{"formula": "P-6m2 LiPd(10-11) on P63mc AlN(11-20)", "xc": "r2SCAN+rVV10", "remark": "this method failed a lab check: work of separation", "work of separation [J/m²]": 1.77}
{"formula": "Mn3Fe2B2", "sg": "I41/amd, no. 141", "xc": "r²SCAN", "largest atomic moment [μB]": 2.91, "magnetisation [T]": 0.00, "size of the spin polarisation at Fermi level [%]": 0.00, "lead of parallel spins over the best other order [meV per magnetic atom]": -53.8}
{"formula": "F-43m ZnS(110) on I-42d CuAlSe2(110)", "xc": "r2SCAN+rVV10 with HSE06 band edges", "valence offset (film less substrate) [eV]": -1.03, "conduction offset (film less substrate) [eV]": 0.0686}
{"formula": "tetragonal BaTiO3 (100) on a monoclinic Ba2TiO4 (001) substrate", "xc": "r2SCAN+rVV10", "shortest distance across [Å]": 1.87}